Simulation summary

the reaction Al(CH3CH(CH2)CH3)I2* → Al(CH3CH(CH2)CH3)I* + I* on Al/Cu-terminated θ-CuAl2(101) was studied in rev-vdW-DF2 (remark: this method puts whole depositions too far uphill), where its ΔE_r (each adsorbed species calculated separately) equals -0.06 eV.
HCOOH* dissociation to COOH* + H* on PF₃/Rh(111) with 3.0 PF₃ species/nm² (1.01 nm² surface supercell) was studied in RPBE//rev-vdW-DF2 (remark: not checked against measurements), where its ΔE_r (each adsorbed species calculated separately) equals -0.41 eV.
Within RPBE//rev-vdW-DF2, the C–N cleavage step CN(ad) → C(ad) + N(ad) on Ir(111) initially covered with 5.8 × 10¹⁴ N atoms per cm² (1.03 nm² surface supercell) (remark: not checked against measurements) is found to have a ΔE_r (each adsorbed species calculated separately) of 1.50 eV.
HCOOH* dissociation to HCOO* + H* on CH₂CHCHCH₂/Ru(0001) with 2.0 CH₂CHCHCH₂ species/nm² (1.02 nm² surface supercell) was studied in r²SCAN+rVV10//rev-vdW-DF2 (remark: not checked against measurements), where its ΔE_r (each adsorbed species calculated separately) equals -1.17 eV.